HSE06 gives the Nb<sub>Si</sub> defect in Si<sub>2</sub>CN<sub>4</sub> (silicon carbodiimide nitride) (Aea2) (remark: less sure for a partly filled d or f shell; the host's gap may be too narrow; this method missed its lab check) a (+/0) CTL above the VBM of 2.65 eV, a (+/0) CTL below the CBM of 3.13 eV, a (0/-) CTL above the VBM of 4.04 eV and a (0/-) CTL below the CBM of 1.74 eV.
DD-RSH-CAM gives Pt on Li's site in ferroelectric LiNbO3 (R3c) (remark: spin-orbit coupling matters here, and is left out; less sure for a partly filled d or f shell) a (4+/3+) CTL above the VBM of 1.57 eV, a (4+/3+) CTL below the CBM of 4.62 eV, a (3+/+) CTL above the VBM of 3.94 eV, a (3+/+) CTL below the CBM of 2.26 eV, a (+/-) CTL above the VBM of 4.31 eV and a (+/-) CTL below the CBM of 1.89 eV.
DD-r2SCAN gives Cr on In's site in zinc-blende InP (F-43m) (net spin 3 μB at charge 0 and 4 μB at charge -1) a (0/-) CTL above the VBM of 0.94 eV and a (0/-) CTL below the CBM of 0.54 eV. When InP (F-43m) is measured, the defect level above the valence band is 0.96 eV (for Cr, deep acceptor) and the defect level below the conduction band is 0.4 eV (for Cr, deep acceptor, approximate).
PBEsol on r2SCAN geometries gives an Ga atom dissolved interstitially in amorphous Zn<sub>2</sub>SiO<sub>4</sub> (mean over cells' lowest sites) (remark: not checked against measurements; a learned potential made the glass; a charge between them is left out, as it didn't stay on the guest) a (3+/+) CTL above the VBM of 1.48 eV.
r2SCAN with HSE06 band edges predicts that the H<sub>i</sub> defect in luzonite Ga<sub>3</sub>AlAs<sub>4</sub> (an ordered alloy) (remark: a lower state may be missing) has a (+/-) CTL above the VBM of 0.87 eV and a (+/-) CTL below the CBM of 0.80 eV.
HISS gives the (Si<sub>Ga</sub> + Va<sub>Ga</sub>) complex in hexagonal gallium nitride (net spin 1 μB at charge +1 and 2 μB at charge 0) (remark: the spin is unsure; may be a broken-symmetry spin state; this method missed its lab check) a (+/0) CTL above the VBM of 1.43 eV and a (+/0) CTL below the CBM of 2.63 eV.
HSE06 gives the Ag<sub>Sr</sub> defect in cubic strontium titanate (remark: less sure for a partly filled d or f shell; the host's gap is unsure) a (3+/-) CTL above the VBM of 0.65 eV and a (3+/-) CTL below the CBM of 2.68 eV.
r2SCAN predicts that Bi on Si's site in Si2N2O (Cmc21) (in its lowest form at each charge) (remark: not checked against measurements) has a (+/0) CTL above the VBM of 1.15 eV, a ∂(ε(+1/0) − E<sub>VBM</sub>)/∂P of 32 meV/GPa and a shift per unit pressure of the (+1/0) trap depth measured from the conduction band edge, E<sub>C</sub> − E<sub>T</sub> of 34 meV/GPa.
r2SCAN with HSE06 band edges gives interstitial Pt in HfZrO4 (P21) (an ordered alloy) (remark: a lower state may be missing; spin-orbit coupling matters here, and is left out; less sure for a partly filled d or f shell; an unsure finite-size correction; the host's gap may be too narrow) a (4+/2+) CTL above the VBM of 1.61 eV and a (4+/2+) CTL below the CBM of 4.10 eV.
r2SCAN+rVV10 with HSE06 band edges + a hydrogenic model with r2SCAN's band mass predicts that the Be<sub>Al</sub> defect in In<sub>3</sub>AlAs<sub>4</sub> (P-43m) (an ordered alloy) (remark: spin-orbit coupling matters here, and is left out; this method missed its lab check) has a (0/-) CTL above the VBM of 0.04 eV and a (0/-) CTL below the CBM of 0.99 eV.
DD-RSH-CAM gives Pb on Zr's site in ZrSiO4 (I41/amd) (remark: spin-orbit coupling matters here, and is left out) a (0/2-) CTL above the VBM of 4.43 eV and a (0/2-) CTL below the CBM of 3.56 eV.
DD-r2SCAN predicts that the Mg<sub>B</sub> defect in h-boron nitride (P6<sub>3</sub>/mmc) (net spin 2 μB at charge +1 and 1 μB at charge 0) (remark: it has rearranged away from the named sites) has a (+/0) CTL above the VBM of 1.54 eV and a (+/0) CTL below the CBM of 5.20 eV.
DD-r2SCAN predicts that the (B<sub>Si</sub> + Sc<sub>Si</sub>) complex in 4H-silicon carbide (in its lowest form at each charge) (remark: the pair may not be bound; not checked against measurements) has a (-/2-) CTL above the VBM of 1.67 eV, a ∂(ε(-1/-2) − E<sub>VBM</sub>)/∂P of 9 meV/GPa and a shift per unit pressure of the (-1/-2) trap depth measured from the conduction band edge, E<sub>C</sub> − E<sub>T</sub> of -6 meV/GPa.
DD-RSH-CAM predicts that the Re<sub>Al</sub> defect in ScAl<sub>7</sub>N<sub>8</sub> (Cm) (an ordered alloy, on the 2a site with 4 N neighbours at a mean 1.91 Å) (remark: spin-orbit coupling matters here, and is left out; less sure for a partly filled d or f shell) has a (0/-) CTL above the VBM of 4.57 eV, a (0/-) CTL below the CBM of 1.44 eV, a (-/2-) CTL above the VBM of 5.02 eV and a (-/2-) CTL below the CBM of 0.98 eV.
DD-RSH-CAM gives interstitial Pd in MgZn7Se8 (F-43m) (an ordered alloy) (remark: a lower state may be missing; less sure for a partly filled d or f shell; a charge may not be stable; this method missed its lab check) a (2+/+) CTL above the VBM of 0.21 eV and a (2+/+) CTL below the CBM of 2.99 eV.
r2SCAN gives the Pb<sub>Zn</sub> defect in zinc blende ZnSe (net spin 1 μB at charge +1 and 0 μB at charge 0) (remark: this method missed its lab check) a (+/0) CTL above the VBM of 0.56 eV and a (+/0) CTL below the CBM of 1.31 eV.